DFT results

a Si vacancy with N in place of C beside it near the interface of SiO2 on the polar faces of 4H-SiC (3.2 Å into the 4H-SiC from interface 1, the Si face, (0001), of 4H-SiC against SiO2) was studied in HSE (remark: one site in one model), where its total spin magnetisation in charge state -1 equals 2 Bohr magnetons and its largest atomic Hirshfeld spin population, on C, charge state -1 equals 0.56 Bohr magnetons.
Within HSE, Hf on Si's site near the interface of monoclinic HfO2(001) on amorphous SiO2 (4-coordinated site (all O) in amorphous SiO2, 1.6 Å away from interface 2) (remark: one site in one model) is found to have a total spin magnetisation in charge state 0 of 0.00 Bohr magnetons, a shortest interatomic distance from the Hf atom to a bonded neighbour, O, charge state 0 of 1.901 Å and an IAO partial charge on Hf (charge state 0) of 1.59 e.
interstitial O near the SiO2/Si(110) interface (0.5 Å into the Si from interface 2, bonded to 2 Si at charge 0) was studied in HSE (remark: one site in one model), where its total spin magnetisation in charge state 0 equals 0.00 Bohr magnetons, its shortest interatomic distance from the O atom to a bonded neighbour, Si, charge state 0 equals 1.606 Å and its IAO partial charge on O (charge state 0) equals -0.91 e.